Computed values

aminated m-HfO2(001) with 3.8 bridging NH2/nm² and 3.8 bridging OH/nm², reaction BuSH → SBu* + H* (by S-H scission; BuSH = butanethiol), cell footprint 1.06 nm², gas pressure set to 10 Pa by transition-state theory on ωB97M-V//r²SCAN+rVV10 (remark: r2SCAN+rVV10 missed its lab check on sticking probabilities; the slab has a lower form; with estimated vibrations) -> log10 of the rate constant of the reaction from the adsorbed state in s⁻¹ (250 °C) 9.1
MnP-type NiSi (space group Pnma) by TASK (remark: not checked against measurements) -> product ρλ of resistivity and mean free path (constant mean free path, along a) 10.8 ×10⁻¹⁶ Ω m², product ρλ of resistivity and mean free path (constant mean free path, along b) 13.4 ×10⁻¹⁶ Ω m², product ρλ of resistivity and mean free path (constant mean free path, along c) 14.5 ×10⁻¹⁶ Ω m², product ρλ of resistivity and mean free path (constant mean free path, averaged over directions) 12.7 ×10⁻¹⁶ Ω m²
decomposition of adsorbed cyclic CH(SiCl2)CHCHCHCH to adsorbed cyclopentadienyl and adsorbed SiCl2 on the silicon-terminated (011) surface of IrSi (axes ordered b < a < c) by harmonic transition-state theory on RPBE//rev-vdW-DF2 -> log10 of the forward rate constant in s⁻¹ (200 °C) 2.5, log10 of the forward rate constant in s⁻¹ (300 °C) 4.5, log10 of the forward rate constant in s⁻¹ (400 °C) 5.9, log10 of the backward rate constant in s⁻¹ (300 °C, per site at unit coverages) 2.5
cubic molybdenum (space group Im-3m, no. 229), foreign Mn atom on the (110) crystal face, substitutional Mn on a mid-terrace top-layer Mo site of unreconstructed vicinal (5 4 -1), 11.5 Å wide terraces, one Mn every 8.1 Å along the [1-11] step direction by RPBE on rescaled PBEsol geometries -> magnetic moment of Mn 3.1 μB
HfF4(100), ligand transfer F* + AlCl(CH3)2 → Cl* + AlF(CH3)2, which hands Cl to a top Hf atom (originally bonded to 6 F), 1.52 nm² cell by RPBE//r²SCAN+rVV10 (remark: not checked against measurements) -> adsorption energy before reaction (negative if bound) -0.30 eV, reaction energy (from the separated reactants to the separated products) 0.15 eV, reaction energy (from the separated reactants to the adsorbed products, before desorption) -0.31 eV, desorption energy of the gaseous product 0.46 eV
gas-phase reaction Al(EtCp)Cl2 → Al(CH3)Cl2 + cyclo[C(CH2)CHCHCHCH] by RPBE//PBE0-D3(BJ) (remark: not checked against measurements) -> reaction enthalpy at 298 K 89.8 kJ/mol
cubic cobalt (space group Fm-3m, no. 225), O bound to a monovacancy, FM order, equilibrium vacancy population, H2O/H2 mixture at 1 bar per gas, ignoring compound formation by PBEsol on rescaled RPBE geometries (remark: not checked against measurements) -> log10 of the solubility in O atoms per host atom (100 °C) -41.6, log10 of the solubility in O atoms per host atom (400 °C) -23.6, log10 of the solubility in O atoms per host atom (800 °C) -15.0
clean Ru(0001), reaction [C5H14NSi]* + HfCp2Cl2 → Cl* + [C5H14NSi]Hf(C5H5)2Cl* (HfCp2Cl2 = dichlorobis(cyclopentadienyl)hafnium) at a full inhibitor layer of (dimethylamino)trimethylsilane (bound by SiMe3(NMe2) → SiC5H14N* + ½ H2; 1.9 per nm²), 1.57 nm² periodic slab model by optB88-vdW//r²SCAN+rVV10 (remark: not checked against measurements; an unconfirmed saddle) -> transition-state energy (relative to the separated reactants) 0.78 eV, activation barrier (from the adsorbed state) 1.49 eV
face-centered cubic gold, Ti(Au) by r2SCAN (remark: the same calculation in PBEsol missed its lab check) -> relaxation volume -1.1 Å³, slope of the formation energy with tensile biaxial strain in the (111) plane 6 meV/%, slope of the formation energy with tensile strain under uniaxial stress along [100] 1 meV/%
OH-terminated amorphous SiO2 (4.1 OH nm⁻²), reaction O-[C4H12NSi]* + MoO2Cl2 → O-MoOCl2(O[C4H12NSi])* at a full inhibitor layer of bis(dimethylamino)dimethylsilane (bound by SiMe2(NMe2)2 + H* → SiC4H12N* + C2H7N; 2.1 per nm²), less one molecule per cell,, 1.45 nm² periodic slab model by HSE06-D3(BJ)//r²SCAN+rVV10 (remark: not checked against measurements; one patch of a glass that a learned potential made; the reference layer relaxed to a lower form; the slab has a lower form) -> reaction energy (from the separated reactants to the adsorbed products) -0.39 eV
bare Si(001)-2×1, band of the wag of SiH2 bonded to two Ge (one mode per cell) at the reacting site after the step SiH2(g) → SiH2* (at the two atoms of one dimer (bare Ge and bare Ge)), slab model with a cell area of 2.4 nm² by r²SCAN+rVV10 (remark: not checked against measurements; this method's intensities are noisy on Si and Ge, and weak ones by twofold or more; the product may have lower forms) -> infrared intensity (per cell, field normal to the surface) 0.1 km/mol
a-InGaZnO4, O atom (bonded to 1 In, 1 Ga and 2 Zn; 3.23 Å from the defect) at interstitial H (charge -1; as H on metal; nearest metals Ga at 1.6 Å, Zn at 1.8 Å, Zn at 2.9 Å, Ga at 3.1 Å and Zn at 3.5 Å) by r2SCAN (remark: not checked against measurements; a learned potential made the glass; usually not the lowest form at this charge; includes a lasting rearrangement of the glass; without the cell's charged background, about 0.2 eV higher per unit of positive charge; with the core hole its sign may differ) -> initial-state O 1s binding-energy shift (relative to its element's mean in the defect-free film) -0.37 eV, initial-state O 1s binding-energy shift (relative to the same atom without the defect) -0.38 eV
Si-terminated (0001) surface of 4H-SiC with one hydrogen atom adsorbed on each terminal Si, O atom (in HO2; bonded to O, and to Si of the surface; accepting an H bond from O) of reacted O3 (split into OH (with H from the slab, on Si) and HO2 (with H from the slab, on Si)), coverage = 1.02/nm2 by HSE06 ΔSCF on r²SCAN+rVV10 geometries (remark: other products may be lower; less sure, as electrons probably drifted into a level that the hole pulls down) -> core-level O 1s binding energy (from the vacuum level of the adsorbate-free surface, calibrated to one measured line) 538.25 eV
Hf0.5Zr0.5O2, polar orthorhombic Pca21 structure, O sublattice 1.56% vacant with no charge compensation, (001) thin film, in-plane biaxial strain -2%, one Hf16Zr16O63 quasirandom supercell, homogeneous ferroelectric switching along the Pbcm path in which O²⁻ penetrates the cation planes by HSE06 on r²SCAN+rVV10 geometries (remark: not checked against measurements) -> switching barrier 149.1 meV per formula unit
gaseous CF3CO, name: trifluoroacetyl radical by binary-encounter-Bethe (BEB) theory on Hartree-Fock orbitals with an ωB97M-V threshold (remark: not checked against measurements) -> total electron-impact ionization cross section at 70 eV 6.04 Å², total electron-impact ionization cross section at 100 eV 6.60 Å², total electron-impact ionization cross section at 200 eV 6.15 Å², total electron-impact ionization cross section at 500 eV 4.11 Å², total electron-impact ionization cross section at 1000 eV 2.63 Å²
orthorhombic disilicon dinitride oxide (space group Cmc21, no. 36), Ni(i) by HSE06 (remark: a lower state may be missing; less sure for a partly filled d or f shell; the host's gap may be too narrow; this method missed its lab check) -> transition level above valence band (+2/+1) 1.29 eV, transition level below conduction band (+2/+1) 5.30 eV, transition level above valence band (+1/0) 4.30 eV, transition level below conduction band (+1/0) 2.29 eV, transition level above valence band (0/-1) 4.81 eV, transition level below conduction band (0/-1) 1.78 eV